- CaAgScS3 [P2_1/m, monoclinic], calcium-site holmium: HSE06 (remark: 4f levels left out) E(0/1+) - E_VBM 1.54 eV, E_CBM - E(0/1+) 0.02 eV
- (010) BiZn2VO6 surface [P-1, triclinic], terminated by ZnO over O: r2SCAN filled surface-state level above E_v 0.18 eV, average surface stress (f_xx + f_yy)/2 (positive in tension) -1.5 N/m
- (10-10) TmCuGe surface [P6_3/mmc, hexagonal], terminated by a half-occupied layer of Tm over CuGe: r2SCAN average surface stress (f_xx + f_yy)/2 (positive in tension) -0.4 N/m
- strontianite (SrCO3) [Pnma, orthorhombic], strontium-site barium, at the defect's most favorable μ limit: r2SCAN with HSE06 band edges (remark: further charges may be stable) formation energy ΔE_f with the Fermi level at the center of the bandgap 0.33 eV